formula, symmetry, system, functional, remark, computed band gap [eV], experiment
Ge4TeS3Se4, P3m1, -, SCAN, -, 0.00, -
Ta3VSe10, "Pm, No. 6", pressurized to 5 GPa, PBEsol, -, 0.00, -
W2MoO9, Cmmm, -, PBE, -, 0.28, -
MgZnSe2, "R3m, No. 160", -, revPBE, -, 1.68, -
InGaAsSb, "Pmm2, No. 25", "(001) biaxial strain, ε = -1.5%", LAK, -, 0.00, -
wurtzite CdS, P63mc, "+2.4% biaxial strain in the (0001) plane, other dimensions held", PBE0@PBE, -, 2.69, "unstrained CdS (greenockite, P63mc): band gap 2.4 eV"
Al8Te2Se3S3, P3m1, on the lattice of Ga8Te2Se3S3, PBE+D3(BJ), -, 0.76, -
ZrSiC2, "P6_3mc, No. 186", "(10-10) biaxial strain, ε∥ = -3%, ε⊥ = 0", PBEsol, "doubtful: the k-points may have missed a band edge, or a crossing of bands", 0.65, -
fluorite CdF2, -, pressurized to 12 GPa, GW (G0W0@PBE), -, 5.84, CdF2 (Fm-3m) at ambient pressure: band gap 8.0 eV (approximate value)
Al2AsSb, "P3m1, No. 156", -, HSE06, -, 0.91, -
CoPtSi4, R-3m, -, PBEsol, -, 0.00, -
Zn3HgSe4, "Pm, No. 6", -, HSE06+D3(BJ), -, 1.58, -
InGaAl4N6, "P3m1, No. 156", pressurized to 10 GPa, PBE0@PBE, -, 3.42, -
Sc4InAl3N8, "C2/m, No. 12", "ε_[100] = +1%, uniaxial", PBEsol, -, 0.98, -
Mo2SSeTe2, "P3m1, No. 156", -, PBE+D3(BJ), -, 0.20, -
SnGe2Te3, "I4/mmm, No. 139", -, HSE06@PBE, "doubtful: the step to a band edge, which was taken from another method's bands, may not hold here", 0.43, -